Sn2GeSi2C [Cm, monoclinic]
functional: DFT-PBEsol
heat of formation: 0.42 eV/atom

BiNa2Cs [P-3m1, trigonal]
functional: hybrid DFT (HSE06)
heat of formation: -0.44 eV/atom

WReS4 [Pmmn], sheet, 1 layer
functional: PET-OMat-S (machine-learned potential)
remark: doubtful: it includes the strain energy of another functional's geometry
heat of formation: -0.59 eV/atom

BiRuO4 [P2_1/c, monoclinic]
functional: hybrid DFT (HSE06)
remark: doubtful: it includes the strain energy of another functional's geometry
heat of formation: -0.85 eV/atom

Al2Ga2S2Te3Se [P1, triclinic]
functional: PET-OMAD-S (machine-learned potential)
heat of formation: -0.54 eV/atom

SnTiZr2S2Se6 [P1, triclinic]
functional: optPBE-vdW
remark: doubtful: it includes the strain energy of another functional's geometry
heat of formation: -1.09 eV/atom

Ni4Ru4WMo [Amm2, orthorhombic]
functional: MS2
remark: doubtful: it includes the strain energy of another functional's geometry
heat of formation: 0.18 eV/atom

Sb4AsPTeS3 [Cm, monoclinic]
functional: r2SCAN+D3(BJ)
heat of formation: -0.18 eV/atom

AlGaNb2O8 [Cm]
functional: DFT (r2SCAN)
heat of formation: -2.88 eV/atom

PdRb2SSe [Cmc2_1, orthorhombic]
functional: MS-PBEl
remark: doubtful: it includes the strain energy of another functional's geometry
heat of formation: -0.88 eV/atom

Zn5Hf4Sc [P4/mmm, tetragonal]
functional: DFT-PBEsol
heat of formation: -0.25 eV/atom

SnSi2Se6 [C2/c, monoclinic]
functional: PBEsol+D3(BJ)
remark: doubtful: it includes the strain energy of another functional's geometry
heat of formation: -0.24 eV/atom

Y4Mg5Ca [P4/mmm, tetragonal]
functional: DFT-PBEsol
heat of formation: -0.10 eV/atom

Al3Ga2Sb4P [Cm, monoclinic]
functional: DFT (r2SCAN)
heat of formation: -0.29 eV/atom

CrB-type GaSc
functional: DFT (r2SCAN)
heat of formation: -0.70 eV/atom

CuHfSc [P4/nmm, tetragonal]
functional: hybrid DFT (HSE06)
remark: doubtful: it includes the strain energy of another functional's geometry
heat of formation: -0.12 eV/atom

InBiSe2 [R3m]
functional: DFT-PBEsol
heat of formation: -0.34 eV/atom

Fe2PtAu [P4/mmm]
functional: DFT (LDA)
remark: doubtful: it includes the strain energy of another functional's geometry
heat of formation: 0.02 eV/atom

Ni5S5O3 [Cm, monoclinic]
functional: hybrid DFT (HSE06)
remark: doubtful: it includes the strain energy of another functional's geometry
heat of formation: -0.32 eV/atom

Ni2SnSe3 [P-3m1, trigonal]
functional: DFT (LDA)
remark: doubtful: it includes the strain energy of another functional's geometry
heat of formation: -0.25 eV/atom

Cd3STe2 [Imm2]
functional: DFT (LDA)
remark: doubtful: it includes the strain energy of another functional's geometry
heat of formation: -0.43 eV/atom

InAuPdLa [R3m, rhombohedral]
functional: PET-MAD-S 1.6 (machine-learned potential)
heat of formation: -0.80 eV/atom

Cu4Pd5 [I4/mmm, tetragonal]
functional: PET-OMat-S (machine-learned potential)
heat of formation: -0.09 eV/atom

KRbC2O2 [Cmcm, orthorhombic]
functional: WC
remark: doubtful: it includes the strain energy of another functional's geometry
heat of formation: -0.82 eV/atom

HfPd3Co3Ge4 [Pm, monoclinic]
functional: hybrid DFT (HSE06)
heat of formation: -0.28 eV/atom

Y3PdAg2 [P4/mmm]
functional: hybrid DFT (HSE06)
remark: doubtful: it includes the strain energy of another functional's geometry
heat of formation: -0.57 eV/atom

CaYSe2 [P4/mmm]
functional: DFT (LDA)
remark: doubtful: it includes the strain energy of another functional's geometry
heat of formation: -2.00 eV/atom

Ag2SrGeSi [I4mm, tetragonal]
functional: hybrid DFT (HSE06)
remark: doubtful: it includes the strain energy of another functional's geometry
heat of formation: -0.30 eV/atom

HgAg2GeSe2Te2 [Fmm2, orthorhombic]
functional: PET-OMAD-S (machine-learned potential)
heat of formation: -0.10 eV/atom

Ga3In5Se5S3 [P3m1, trigonal]
functional: BEEF-vdW
heat of formation: -0.55 eV/atom

Hf4ZrC5 [I4/m]
functional: SG4
remark: doubtful: it includes the strain energy of another functional's geometry
heat of formation: -1.00 eV/atom

VW2GeSi5 [Fmm2]
functional: hybrid DFT (HSE06)
remark: doubtful: it includes the strain energy of another functional's geometry
heat of formation: -0.33 eV/atom